Computed values

A neutral Cl monovacancy (5-fold site) in lithium vanadium chloride (Li6VCl8) (Fm-3m, No. 225) (vs. pure elements, 30 atoms/cell) was studied in PBE (remark: doubtful: it includes the strain energy of another functional's geometry), where its formation energy E_f equals 4.09 eV.